Calculated properties

With rev-vdW-DF2, we obtain for trigonal WSn2S2Se4 (space group P3m1) (under 3 GPa pressure) a reflectance R at λ = 589 nm of 35.64 %, a refractive index at a wavelength of 589 nm of 3.681, an optical constant k at λ = 589 nm of 0.984, a refractive index at a wavelength of 193 nm of 1.677 and an optical constant k at λ = 193 nm of 2.458. With SOGGA11, we obtain for rhombohedral Zr2AuIn3 (space group R-3m) a reflectance R at λ = 589 nm of 47.48 %, an optical constant k at λ = 589 nm of 2.551, a refractive index at a wavelength of 193 nm of 0.894 and an optical constant k at λ = 193 nm of 2.304. Calculations on TaZrAl4 (space group F-43m) with PBEsol yield a reflectance R at λ = 589 nm of 52.51 %, a refractive index at a wavelength of 589 nm of 3.973, an optical constant k at λ = 589 nm of 2.955, a refractive index at a wavelength of 193 nm of 1.374 and an optical constant k at λ = 193 nm of 2.617. With rSCAN, we obtain for tetragonal Mg5Lu (space group P4/mmm) a reflectance R at λ = 589 nm of 76.94 %, a refractive index at a wavelength of 589 nm of 1.966, an optical constant k at λ = 589 nm of 5.030, a refractive index at a wavelength of 193 nm of 0.340 and an optical constant k at λ = 193 nm of 1.457. Calculations on hexagonal Hf3IrAu2Al3 (space group P-62m) (under 12 GPa pressure) with LAK yield a reflectance R at λ = 589 nm of 49.20 %, a refractive index at a wavelength of 589 nm of 3.223, an optical constant k at λ = 589 nm of 2.747, a refractive index at a wavelength of 193 nm of 1.938 and an optical constant k at λ = 193 nm of 1.967. Calculations on monoclinic Sn5SSe4 (space group C2/m) (under 3 GPa pressure) with PBEsol yield a reflectance R at λ = 589 nm of 66.32 %, a refractive index at a wavelength of 589 nm of 4.684, an optical constant k at λ = 589 nm of 4.829, a refractive index at a wavelength of 193 nm of 1.090 and an optical constant k at λ = 193 nm of 1.741. With HLE17, we obtain for hexagonal AgAl3 (space group P63/mmc) a reflectance R at λ = 589 nm of 89.92 %, a refractive index at a wavelength of 589 nm of 1.036, an optical constant k at λ = 589 nm of 6.083, a refractive index at a wavelength of 193 nm of 0.213 and an optical constant k at λ = 193 nm of 1.681. Calculations on trigonal GeZnSi2O6 (space group P3m1) with PBEsol yield a reflectance R at λ = 589 nm of 15.38 %, a refractive index at a wavelength of 589 nm of 2.276, an optical constant k at λ = 589 nm of 0.162, a refractive index at a wavelength of 193 nm of 1.967 and an optical constant k at λ = 193 nm of 0.910. Calculations on tetragonal AuCu3 (space group P4/nmm) with TM yield a reflectance R at λ = 589 nm of 69.36 %, a refractive index at a wavelength of 589 nm of 1.295, an optical constant k at λ = 589 nm of 3.411, a refractive index at a wavelength of 193 nm of 1.284 and an optical constant k at λ = 193 nm of 1.503. With vdW-DF2, we obtain for stannite Cu2HgSnSe4 (space group I-42m) (+2.4% biaxial strain in the (001) plane) a reflectance R at λ = 589 nm of 28.75 %, a refractive index at a wavelength of 589 nm of 2.824, an optical constant k at λ = 589 nm of 1.109, a refractive index at a wavelength of 193 nm of 1.847 and an optical constant k at λ = 193 nm of 2.033. With r²SCAN, we obtain for cubic Ti3Ge (space group Pm-3n) a reflectance R at λ = 589 nm of 59.45 %, a refractive index at a wavelength of 589 nm of 2.362, a refractive index at a wavelength of 193 nm of 2.222 and an optical constant k at λ = 193 nm of 2.368. Calculations on orthorhombic SrMg2Ag (space group Cmcm) with PBEsol yield a reflectance R at λ = 589 nm of 67.74 %, a refractive index at a wavelength of 589 nm of 2.089, an optical constant k at λ = 589 nm of 4.044, a refractive index at a wavelength of 193 nm of 0.653 and an optical constant k at λ = 193 nm of 1.191. With BEEF-vdW, we obtain for cubic NiSeO (space group P213) a reflectance R at λ = 589 nm of 50.45 %, a refractive index at a wavelength of 589 nm of 2.521, an optical constant k at λ = 589 nm of 2.820, a refractive index at a wavelength of 193 nm of 1.925 and an optical constant k at λ = 193 nm of 0.910. With r²SCAN, we obtain for monoclinic AlB3NP3 (space group Pm) a reflectance R at λ = 589 nm of 26.16 %, a refractive index at a wavelength of 589 nm of 3.081, an optical constant k at λ = 589 nm of 0.187, a refractive index at a wavelength of 193 nm of 2.908 and an optical constant k at λ = 193 nm of 2.941. Calculations on monoclinic Hf2CN (space group C2/m) (under 1.5 GPa pressure) with PBEsol yield a reflectance R at λ = 589 nm of 35.08 %, a refractive index at a wavelength of 589 nm of 1.236, an optical constant k at λ = 589 nm of 1.617, a refractive index at a wavelength of 193 nm of 2.434 and an optical constant k at λ = 193 nm of 2.036. Calculations on monoclinic VNi2Si (space group P21/m) with PBEsol yield a reflectance R at λ = 589 nm of 59.91 %, a refractive index at a wavelength of 589 nm of 3.491, an optical constant k at λ = 589 nm of 3.829, a refractive index at a wavelength of 193 nm of 1.878 and an optical constant k at λ = 193 nm of 2.013. Calculations on tetragonal WBO4 (space group I-4) with r2SCAN-L yield a reflectance R at λ = 589 nm of 9.105 %, a refractive index at a wavelength of 589 nm of 1.858, an optical constant k at λ = 589 nm of 0.088, a refractive index at a wavelength of 193 nm of 1.591 and an optical constant k at λ = 193 nm of 0.939. Calculations on high-pressure clinoenstatite (MgSiO3) (space group C2/c) (-1% equibiaxial strain in (100)) with HSE06+BSE yield a reflectance R at λ = 589 nm of 7.569 % and a refractive index at a wavelength of 589 nm of 1.759. Experimentally, unstrained MgSiO3 (phase not stated) has a refractive index of 1.65 (at 589 nm). Calculations on MgPtGa (space group I4mm) with revTPSS yield a reflectance R at λ = 589 nm of 51.40 %, a refractive index at a wavelength of 589 nm of 3.447, an optical constant k at λ = 589 nm of 2.931, a refractive index at a wavelength of 193 nm of 1.402 and an optical constant k at λ = 193 nm of 2.178. Calculations on cubic BaYAg4 (space group F-43m) (using the BaYPt4 cell parameters) with PBEsol yield a reflectance R at λ = 589 nm of 66.97 %, a refractive index at a wavelength of 589 nm of 1.896, an optical constant k at λ = 589 nm of 3.818, a refractive index at a wavelength of 193 nm of 1.245 and an optical constant k at λ = 193 nm of 1.800. Calculations on rock-salt InTe (uniaxial strain ∥ [110]: +2%, transverse dimensions constant) with PBEsol yield a reflectance R at λ = 589 nm of 57.08 %, a refractive index at a wavelength of 589 nm of 4.638, an optical constant k at λ = 589 nm of 3.382, a refractive index at a wavelength of 193 nm of 1.170 and an optical constant k at λ = 193 nm of 2.204. Calculations on TiAlO3 (space group Pnma) with BEEF-vdW yield a reflectance R at λ = 589 nm of 12.33 %, a refractive index at a wavelength of 589 nm of 2.067, an optical constant k at λ = 589 nm of 0.157, a refractive index at a wavelength of 193 nm of 2.289 and an optical constant k at λ = 193 nm of 1.433. With HSE06+BSE, we obtain for tetragonal HfTa2WO10 (space group P4) (under 10 GPa pressure) a reflectance R at λ = 589 nm of 14.53 % and a refractive index at a wavelength of 589 nm of 2.232. Calculations on TaP (space group I41md) (+3% biaxial strain in the (100) plane) with LDA yield a reflectance R at λ = 589 nm of 46.72 %, a refractive index at a wavelength of 589 nm of 3.905, an optical constant k at λ = 589 nm of 2.293, a refractive index at a wavelength of 193 nm of 2.450 and an optical constant k at λ = 193 nm of 2.578.